DFT results

[r2SCAN] WMo₃Fe₈ (#160): avg. Bader charge (W) = 0.18 e, avg. Bader charge (Mo) = 0.34 e, avg. Bader charge (Fe) = -0.15 e
[r2SCAN] CaNi₅ (#74): avg. Bader charge (Ca) = 1.36 e, avg. Bader charge (Ni) = -0.27 e
[r2SCAN] CaY₅Al₄ (#123): avg. Bader charge (Ca) = 1.08 e, avg. Bader charge (Y) = 0.98 e, avg. Bader charge (Al) = -1.50 e
[r2SCAN] Zr₂CoCu (#225): avg. Bader charge (Zr) = 1.32 e, avg. Bader charge (Co) = -1.41 e, avg. Bader charge (Cu) = -1.22 e
[r2SCAN] Gd₂AuGe (#38): avg. Bader charge (Gd) = 1.55 e, avg. Bader charge (Au) = -1.62 e, avg. Bader charge (Ge) = -1.47 e
[r2SCAN] CaPdPtGa₅ (#44): avg. Bader charge (Ca) = 1.44 e, avg. Bader charge (Pd) = -1.05 e, avg. Bader charge (Pt) = -1.47 e, avg. Bader charge (Ga) = 0.22 e
[r2SCAN+rVV10] Na₃SrEu₂Sb₃ (#38): avg. Bader charge (Na) = 0.77 e, avg. Bader charge (Sr) = 1.37 e, avg. Bader charge (Eu) = 1.26 e, avg. Bader charge (Sb) = -2.07 e
[r2SCAN] ScZrNiSi₂ (#12): avg. Bader charge (Sc) = 1.55 e, avg. Bader charge (Zr) = 1.35 e, avg. Bader charge (Ni) = -0.86 e, avg. Bader charge (Si) = -1.02 e
[r2SCAN] YMn₆As₄ (#187): avg. Bader charge (Y) = 1.71 e, avg. Bader charge (Mn) = 0.65 e, avg. Bader charge (As) = -1.40 e
[r2SCAN] Li₂UO₄ (#62): avg. Bader charge (Li) = 0.90 e, avg. Bader charge (U) = 3.01 e, avg. Bader charge (O) = -1.20 e
[r2SCAN] Hf₄RhPd (#65): avg. Bader charge (Rh) = -1.71 e, avg. Bader charge (Pd) = -1.44 e
[r2SCAN] HfZr₆Zn₂ (#2): avg. Bader charge (Hf) = -0.17 e, avg. Bader charge (Zr) = 0.42 e, avg. Bader charge (Zn) = -1.16 e
[r2SCAN+U+rVV10] CrVO2Br2 (Pmm2): avg. Bader charge (Cr) = 1.75 e, avg. Bader charge (V) = 1.85 e, avg. Bader charge (O) = -1.26 e, avg. Bader charge (Br) = -0.54 e
[r2SCAN] Fe₄RhPd (#216): avg. Bader charge (Fe) = 0.23 e, avg. Bader charge (Rh) = -0.47 e, avg. Bader charge (Pd) = -0.46 e
[r2SCAN] RbKMgH4 (Cmcm): avg. Bader charge (Rb) = 0.77 e, avg. Bader charge (K) = 0.79 e, avg. Bader charge (Mg) = 1.65 e, avg. Bader charge (H) = -0.80 e
[r2SCAN] MgAg3Zn3 (P63/m): avg. Bader charge (Mg) = 1.57 e, avg. Bader charge (Ag) = -0.60 e, avg. Bader charge (Zn) = 0.07 e
[r2SCAN] Sc₄Rh₃Al₁₆ (#123): avg. Bader charge (Sc) = 1.39 e, avg. Bader charge (Rh) = -4.26 e, avg. Bader charge (Al) = 0.45 e
[r2SCAN+U] BaMn₂(PO₄)₂ (#142): avg. Bader charge (Ba) = 1.67 e, avg. Bader charge (Mn) = 1.58 e, avg. Bader charge (P) = 3.86 e, avg. Bader charge (O) = -1.57 e
[r2SCAN] Sc4AsS4 (I4/m): avg. Bader charge (Sc) = 1.76 e, avg. Bader charge (As) = -1.42 e, avg. Bader charge (S) = -1.40 e
[r2SCAN] Tl₂AuF₈ (#12): avg. Bader charge (Tl) = 1.99 e, avg. Bader charge (Au) = 1.21 e, avg. Bader charge (F) = -0.65 e
[r2SCAN] Sc₂Ti₂O₅Se₂ (#139): avg. Bader charge (Sc) = 1.95 e, avg. Bader charge (Ti) = 2.32 e, avg. Bader charge (O) = -1.25 e, avg. Bader charge (Se) = -1.14 e
[r2SCAN+rVV10] BaSn₃I₈ (#166): avg. Bader charge (Ba) = 1.48 e, avg. Bader charge (Sn) = 0.97 e, avg. Bader charge (I) = -0.55 e
[r2SCAN+rVV10] C5H6N2O3 (P21/c): avg. Bader charge (C) = 0.59 e, avg. Bader charge (H) = 0.37 e, avg. Bader charge (O) = -1.23 e, avg. Bader charge (N) = -0.73 e
[r2SCAN] Sc₄IrAg (#216): avg. Bader charge (Sc) = 1.24 e, avg. Bader charge (Ir) = -3.01 e, avg. Bader charge (Ag) = -1.73 e